First-principles data

formula & symmetry & case & functional & remark & result \\
\hline
InAl$_5$AsSb$_5$ & P3m1, trigonal & pressure: 6 GPa & r2SCAN meta-GGA & - & lowest optical phonon at the zone centre (negative if imaginary) 29.59 cm⁻¹ \\
K$_2$SCl$_6$ & C2/m, monoclinic & - & HSE06 hybrid DFT & - & volume 26.7 Å³/atom \\
Ba$_3$La & Fm-3m, cubic & - & WC & - & calculated band gap 0.00 eV \\
TiIrZnAl & F-43m, cubic & -3% uniaxial deformation along [111], cell otherwise fixed & r2SCAN meta-GGA & - & energy relative to the unstrained cell 15.94 meV/atom; uniaxial stress, positive in tension -12.10 GPa \\
BaPb$_2$S$_3$ & P-3m1, trigonal & - & GGA-PBEsol & - & energy of formation -1.07 eV/atom \\
BaAl$_2$C$_2$ & P-3m1, trigonal & using the SrAl$_2$C$_2$ cell parameters & DFT-LDA & - & calculated band gap 0.00 eV \\
MgPtAgIn & F-43m, cubic & - & SG4 & - & volume 17.2 Å³/atom \\
CsTaAs$_2$ & I-42d, tetragonal & - & GGA-PBEsol & - & lowest optical phonon at the zone centre (negative if imaginary) -27.29 cm⁻¹ \\
K3H3Br2ClI3 & P1 & - & GGA-PBEsol & - & longitudinal speed of sound in a polycrystal 1.946 km/s; transverse speed of sound in a polycrystal 0.997 km/s; elastic Debye temperature 99.95 K \\
BaCaGa & I4mm, tetragonal & - & PET-OMAD-S (machine-learned potential) & - & lowest optical phonon at the zone centre (negative if imaginary) 77.51 cm⁻¹ \\
TiPdNiAl & F-43m, cubic & - & BLYP & doubtful: it includes the strain energy of another functional's geometry & energy of formation -0.64 eV/atom \\
Al5Bi2As2Sb & R3m & - & r2SCAN meta-GGA & - & density 4.937 g/cm³; mean distance to the nearest neighbour 2.574 Å; lattice constant a 4.277 Å; lattice constant c 52.52 Å; mean distance from the Bi site to its 4 nearest neighbours 2.691 Å \\